With PBEsol on HSE06 geometries, we obtain for a complex of N substituting for O and Zn substituting for Al in alpha-Al2O3 (charge +1, spin 1/2, about C1 symmetry, nucleus: Al with 6 O at 1.83 to 1.99 Å, 2.87 Å from the atom with the most spin) (remark: this charge is never the stable one) an aluminum-27 nuclear quadrupole coupling eQV_zz/h of 4.91 MHz and a net unpaired spin inside the atomic Voronoi polyhedron of 0.007 electrons. Calculations on a complex of Hf substituting for Al and Zr substituting for Al in w-AlN (charge +1, spin 1/2, about C1 symmetry, nucleus: Al with 4 N at 1.86 to 1.90 Å, 5.4 Å from the atom with the most spin) with PBEsol on HSE06 geometries yield an aluminum-27 nuclear quadrupole coupling eQV_zz/h of -3.54 MHz and a net unpaired spin inside the atomic Voronoi polyhedron of 0.005 electrons.